Computed values

Ca6RhPt (space group P-31c), neutral Pt vacancy, 32-atom cell, from the pure elements; r2SCAN; defect formation enthalpy ΔHf 2.25 eV
monoclinic InB4Sb5 (space group Cm, no. 8), neutral Vac_Sb center (next to 3 B), 30-atom cell, chemical potentials of the pure elements; r2SCAN; defect formation enthalpy ΔHf 0.43 eV
NbAgIn2 (space group P4/mmm), neutral In vacancy, 32-atom cell, from the pure elements; optB88-vdW (remark: doubtful: it includes the strain energy of another functional's geometry); defect formation enthalpy ΔHf 1.00 eV
monoclinic FeZr10Sb5 (space group C2, no. 5), neutral Vac_Sb center (next to 2 Fe and 8 Zr), 32-atom cell, chemical potentials of the pure elements; r2SCAN; defect formation enthalpy ΔHf 4.37 eV
Mg4In2N (space group I41/amd), neutral In vacancy, 28-atom cell, from the pure elements; TPSS (remark: doubtful: it includes the strain energy of another functional's geometry); defect formation enthalpy ΔHf 1.32 eV
monoclinic AuPt5Mg6 (space group P2/m, no. 10), neutral Au_Mg center (next to 2 Au, 4 Mg and 6 Pt), 24-atom cell, chemical potentials of the pure elements; PBEsol; defect formation enthalpy ΔHf 1.13 eV
orthorhombic NiPt3Ti4Ge4 (space group Amm2, no. 38), neutral Vac_Ge center (next to 4 Pt), 24-atom cell, chemical potentials of the pure elements; r2SCAN; defect formation enthalpy ΔHf 3.71 eV
tetragonal Sc2La2Ge2N (space group I4/mmm, no. 139), neutral Ge_Sc center, 35-atom cell, chemical potentials of the pure elements; r2SCAN+SOC (remark: doubtful: it includes the strain energy of another functional's geometry); defect formation enthalpy ΔHf 3.36 eV
Hf3Pt2S3Se7 (space group P3m1), neutral Pt vacancy (next to 6 S), 45-atom cell, from the pure elements; PET-OMAD-S+D3(BJ) (machine-learned potential); defect formation enthalpy ΔHf 4.23 eV
monoclinic Hg2CdSeTe2 (space group Cm, no. 8), neutral Cd_i center, 36-atom cell, chemical potentials of the pure elements; PBEsol (remark: doubtful); defect formation enthalpy ΔHf 1.16 eV
hexagonal trititanium aluminide (space group P6_3/mmc, no. 194), neutral N_i center, supercell of 24 atoms, under aluminum-rich conditions; LDA (remark: doubtful: it includes the strain energy of another functional's geometry); defect formation enthalpy ΔHf -4.76 eV
trigonal HgRbCsF6 (space group P3m1, no. 156), neutral F_i center, 27-atom cell, chemical potentials of the pure elements; r2SCAN+D4 (remark: doubtful: the cells may differ in a second way, such as a distortion that only some of them made, so their differences needn't come from the stated change); defect formation enthalpy ΔHf 0.12 eV